compound & space group & theory & result \\
\hline
CPd$_2$V$_2$ & R-3m & r²SCAN & elastic constant (C11) 318 GPa; elastic constant (C12) 145 GPa; elastic constant (C13) 136 GPa; elastic constant (C33) 359 GPa; elastic constant (C44) 67.9 GPa; elastic constant (C14) 18.4 GPa \\
KCeCl5 & C2/c & r2SCAN+rVV10 & elastic constant (C46) -2.4 GPa \\
AsMnNa & P4/nmm & r²SCAN & elastic constant (C11) 95.0 GPa; elastic constant (C12) 6.3 GPa; elastic constant (C13) 22.3 GPa; elastic constant (C33) 72.3 GPa; elastic constant (C44) 23.6 GPa; elastic constant (C66) 28.0 GPa \\
Al$_2$Au$_3$Cu$_4$ & P-1 & r²SCAN & elastic constant (C44) 56.0 GPa; elastic constant (C55) 16.5 GPa; elastic constant (C66) 64.8 GPa; elastic constant (C14) 1.0 GPa; elastic constant (C15) -21.2 GPa; elastic constant (C16) 3.9 GPa \\
CuSn$_4$Sr & P2$_1$/m & r²SCAN & elastic constant (C11) 95.2 GPa; elastic constant (C12) 28.9 GPa; elastic constant (C13) 38.8 GPa; elastic constant (C22) 79.5 GPa; elastic constant (C23) 36.9 GPa; elastic constant (C33) 62.9 GPa \\
AgCrS$_4$Ti & P2/m & r²SCAN & elastic constant (C11) 128 GPa; elastic constant (C12) 39.2 GPa; elastic constant (C13) 33.0 GPa; elastic constant (C22) 143 GPa; elastic constant (C23) 36.6 GPa; elastic constant (C33) 78.7 GPa \\
CaFeLaO$_6$Sb & P1 & r2SCAN+U & elastic constant (C11) 236 GPa; elastic constant (C12) 123 GPa; elastic constant (C13) 108 GPa; elastic constant (C22) 218 GPa; elastic constant (C23) 109 GPa; elastic constant (C33) 199 GPa \\
Ba$_2$HgSb$_2$ & Cmc2$_1$ & r2SCAN+rVV10 & elastic constant (C11) 71.4 GPa; elastic constant (C12) 27.5 GPa; elastic constant (C13) 24.7 GPa; elastic constant (C22) 52.6 GPa; elastic constant (C23) 23.4 GPa; elastic constant (C33) 36.1 GPa \\
Tb2CuGe4O12 & P-1 & r²SCAN & elastic constant (C24) -19.7 GPa; elastic constant (C25) -9.6 GPa; elastic constant (C26) -2.0 GPa; elastic constant (C34) -24.3 GPa; elastic constant (C35) -8.8 GPa; elastic constant (C36) -37.9 GPa \\
CaCdPt & Pnma & r²SCAN & elastic constant (C44) 37.1 GPa; elastic constant (C55) 23.2 GPa; elastic constant (C66) 29.2 GPa \\
ZnNiRhO4 & Imma & r2SCAN+U & elastic constant (C11) 258 GPa; elastic constant (C12) 123 GPa; elastic constant (C13) 147 GPa; elastic constant (C22) 292 GPa; elastic constant (C23) 151 GPa; elastic constant (C33) 247 GPa \\
xanthiosite (trinickel bis(arsenate)) & P2$_1$/c & r2SCAN+U & elastic constant (C11) 223 GPa; elastic constant (C12) 87.7 GPa; elastic constant (C13) 88.2 GPa; elastic constant (C22) 245 GPa; elastic constant (C23) 90.8 GPa; elastic constant (C33) 216 GPa \\
Y3Mg4Au4 & Immm & r²SCAN & elastic constant (C44) 11.5 GPa; elastic constant (C55) 23.5 GPa; elastic constant (C66) 45.3 GPa \\
AgS$_3$ScSn & Cmcm & r²SCAN & elastic constant (C11) 89.1 GPa; elastic constant (C12) 22.3 GPa; elastic constant (C13) 32.7 GPa; elastic constant (C22) 43.0 GPa; elastic constant (C23) 36.7 GPa; elastic constant (C33) 165 GPa \\
wurtzite-derived β-copper(I) gallium oxide & - & r²SCAN & elastic constant (C44) 0.4 GPa; elastic constant (C55) 12.1 GPa; elastic constant (C66) 7.2 GPa \\
MnS$_4$V & P2/m & r2SCAN+rVV10 & elastic constant (C11) 141 GPa; elastic constant (C12) 33.5 GPa; elastic constant (C13) 23.5 GPa; elastic constant (C22) 145 GPa; elastic constant (C23) 20.7 GPa; elastic constant (C33) 33.8 GPa \\